First-principles data

1. sodium antimonite (#15): DFT (r2SCAN) density 4.749 g/cm³, mean distance to the nearest neighbour 2.055 Å, lattice constant a 7.512 Å, lattice constant b 7.595 Å, lattice constant c 5.547 Å, β of the conventional cell 128.6 °
2. La1 Sr1 (#129): DFT (PBEsol) density 4.486 g/cm³, mean distance to the nearest neighbour 3.694 Å, lattice constant a 3.835 Å, lattice constant c 11.41 Å, mean distance from the Sr site to its 12 nearest neighbours 4.021 Å
3. Bi1 Cd1 Cl6 In1 (#149): DFT (r2SCAN) density 3.744 g/cm³, mean distance to the nearest neighbour 2.717 Å, lattice constant a 6.962 Å, lattice constant c 6.855 Å, mean distance from the In site to its 6 nearest neighbours 3.188 Å
4. Pt1 Rh3 (#221): DFT (r2SCAN) density 14.84 g/cm³, mean distance to the nearest neighbour 2.711 Å, lattice constant a 3.835 Å, shortest distance from Rh to another atom 2.711 Å